Computed values

With DFT-r2SCAN, we obtain for hafnium cobalt arsenide (Hf7Co2As2) (Imm2) a formation energy from the elements of -0.6 eV atom⁻¹. With r2SCAN+U shifted to the HSE06 gap, we obtain for sodium titanium chloride (Na2TiCl4) (Pbam) a refractive index along the a axis at 589 nm of 1.71, a nb(589 nm) of 1.71 and a nc(589 nm) of 1.74. With DFT-r2SCAN, we obtain for intermetallic TiAuGa (Cmcm) a Ga–Ga nearest-neighbor distance of 2.63 Å, a shortest Au–Ga distance of 2.68 Å and a shortest Ti–Au distance of 2.77 Å. Calculations on intermetallic Pt5Zn2Sn (Pbam) with DFT-r2SCAN yield an optical absorption per unit volume of a small spherical particle in water between 400 and 700 nm of 15 μm²/μm³ and an optical absorption per unit volume of a small spherical particle in water between 700 and 1350 nm of 2.3 μm²/μm³. Calculations on RbK2LuV2O8 (P-3m1) with DFT-r2SCAN yield an effective mass of electrons of 1.80 m_e. With DFT-r2SCAN, we obtain for intermetallic LaNi2Ag3 (P6/mmm) a Drude plasma frequency of 3.66 eV, a root-mean-square Fermi velocity of 5.30 ×10⁵ m/s, a ρ0λ product of 20.7 ×10⁻¹⁶ Ω m², a ħω_p,min of 3.35 eV, a maximum Drude plasma frequency of 4.23 eV and an electrical resistivity times electron mean free path (ρ·λ) for transport along the best axis of 16.2 ×10⁻¹⁶ Ω m². Calculations on MnAlGeO5 (Pnnm) with r2SCAN+U yield a second-order elastic constant C11 of 170 GPa, a second-order elastic constant C12 of 82.2 GPa, a second-order elastic constant C13 of 87.9 GPa, a second-order elastic constant C22 of 195 GPa, a second-order elastic constant C23 of 83.2 GPa and a second-order elastic constant C33 of 286 GPa. Calculations on barium platinum silicide (BaPtSi4) (C2/m) with DFT-r2SCAN yield an unscreened Drude ħω_p of 2.59 eV, a minimum unscreened plasma energy over polarizations of 1.88 eV, a lowest plasmon energy of 13.57 eV, a total solar absorptance of an opaque surface of 47 %, a fraction of daylight transmitted by a 10-nm-thick film of 21 % and a spectral width of the hyperbolic regime of 0.00 eV. Calculations on CaLaCrWO6 (Pc) with DFT-HSE06 yield a largest sphere-integrated Cr moment magnitude of 2.35 Bohr magnetons and a largest sphere-integrated W moment magnitude of 0.83 Bohr magnetons. Calculations on strontium scandium telluride (SrSc4Te6) (Cmcm) with r2SCAN+rVV10 yield a Drude plasma frequency of 2.19 eV, a root-mean-square Fermi velocity of 3.22 ×10⁵ m/s, a ρ0λ product of 35.2 ×10⁻¹⁶ Ω m², a ħω_p,min of 0.67 eV, a maximum Drude plasma frequency of 2.76 eV and an electrical resistivity times electron mean free path (ρ·λ) for transport along the best axis of 23.4 ×10⁻¹⁶ Ω m². With DFT-r2SCAN, we obtain for hafnium manganese boride (HfMnB4) (P6/mmm) an average volume per atom of 9 A^3/atom. Calculations on intermetallic Ti2MoCo (P4/mmm) with DFT-r2SCAN yield a Ti-3d N(EF) per eV per Ti atom of 0.65, a Mo-4d N(EF) per eV per Mo atom of 1.01 and a Co-3d N(EF) per eV per Co atom of 0.36.